First-principles data

Within r2SCAN meta-GGA, a Ga atom (neighbours O at 1.85, 1.86, 1.86 and 1.89 Å; nearest metal In at 2.98 Å; 3.29 Å from the defect) at an O vacancy (charge +2; the missing O was bonded to 3 In and 1 Zn; nearest metals In at 1.8 Å, Zn at 2.2 Å, In at 2.4 Å, In at 2.6 Å and Zn at 3.3 Å) in amorphous InGaZnO4 (cooled at 270 K/ps) (remark: such values missed their lab check; a learned potential made the glass; includes a lasting rearrangement of the glass) is found to have a ⁷¹Ga QCC (C_Q) of 23.4 MHz and an asymmetry parameter η of the electric field gradient tensor of 0.68.